DFT results

Compound & Case & Method & Remark & Result \\
\hline
t-phase Hf$_{0.5}$Zr$_{0.5}$O$_{2}$ (space group P42/nmc) with 6.25 cation% Ti & clamped to the polar phase's (111) plane at +1% biaxial strain, in its own lowest orientation, one quasi-random Hf15Zr15Ti2O64 cell & DFT (LDA) & the same calculation in r2SCAN+rVV10 missed its lab check & one third of the trace of the static dielectric tensor at fixed strain 46.5; out-of-plane static permittivity at fixed strain, fourfold axis about 55° from the film normal 39.1; lowest principal static κ at fixed strain 20.1; middle principal static relative permittivity at fixed strain 51.0; largest principal static dielectric constant at fixed strain 68.6 \\
monoclinic (P21/c) HfO2 with Co on 6.25% of the cation sites and compensating vacancies on 3.12% of the O sites & stress-free, one quasi-random Hf30Co2O62 cell & DFT (LDA) & the gap is narrow, which makes responses unsure & one third of the trace of the static dielectric tensor at fixed strain 17.1; lowest principal static κ at fixed strain 14.4; middle principal static relative permittivity at fixed strain 18.0; largest principal static dielectric constant at fixed strain 19.0 \\